gaseous Ti(SH)4, name: tetrakis(sulfanyl)titanium
functional: ωB97X-D3(BJ)
centre-to-ligand Ti–S distance: 2.255 Å
minimum S-Ti-S angle: 108 deg
maximum bond angle θ(S-Ti-S): 111 deg